ordered GaP₀.₂₅Sb₀.₇₅ (R3m), point defect Mg_Ga (site 1 of 4), 1 in 16
functional: DFT-LDA
density of states N(E) averaged over approximately E_F ± 0.4 eV: 0.141 states/eV per atom

Mg7In2Ga2 (C2/m)
functional: PET-OMat-S (machine-learned potential)
heat of formation: -0.07 eV per atom

Cs2AgBiBr6 (Fm-3m)
functional: PET-MAD-S 1.6 (machine-learned potential)
heat of formation: -1.42 eV per atom

ordered Hf₀.₆Zr₀.₄S₁.₂Se₀.₈ (P3m1), neutral point defect Oᵢ, 45-atom cell, from the pure elements
functional: r2SCAN+D3(BJ)-ATM
remark: doubtful: it includes the strain energy of another functional's geometry
E_f: -1.59 eV

PdNb, slab cut parallel to the (100) plane, about 9 Å thick (on the ordered crystal's own axes), with Ta for the outermost Nb
functional: v2-sregTM
work function: 4.63 eV

Pt7Ag5 (P2/m), neutral Ag-on-Pt antisite (next to 5 Ag and 7 Pt), 24-atom cell, Pt-rich
functional: r2SCAN meta-GGA
E_f: -0.18 eV

TiSi₂ (P3₂12)
functional: MS0
density of states N(E) averaged over approximately E_F ± 0.4 eV: 0.382 states/eV per atom

Cu₂Pd₆Ge (C2/m), point defect As_Ge, 1 in 4
functional: r2SCAN meta-GGA
density of states N(E) averaged over approximately E_F ± 0.4 eV: 0.536 states/eV per atom

Th₂S₂SeH₂, point defect As_Se in a sheet, 1 in 4
functional: r2SCAN meta-GGA
a-axis lattice constant: 4.052 angstrom
thickness d from the bottommost to the topmost atom: 7.237 angstrom
doped-site bond distance d_avg, averaged over the 12 nearest neighbours: 3.087 angstrom
areal strain based on area per atom: 0.939 %

Hf4TiN5 (I4/m), (100) surface, 7.0 Å film
functional: DFT (PBEsol)
work function: 2.56 eV

Sc2GaAlN4 (I-4), Ge substituting for Al, 1 in 4
functional: DFT-LDA
calculated max. energy gap near E_F: 2.709 eV
calculated energy separation between the highest filled and lowest empty states: 0.000 eV

Ga₆Te₅Se (Cm)
functional: HSE06+D3
volume: 29.8 Å³/atom